Simulation summary

According to r2SCAN+rVV10//rev-vdW-DF2, the reaction Mo((CH3)3CN)(NH)* → Mo((CH3)3CNH)N* on Mo/N-terminated β-Mo2N(001) (remark: this method puts whole depositions too far uphill; the program warned about an electronic state) has a reaction energy at infinite separation of the adsorbed species of 0.65 eV.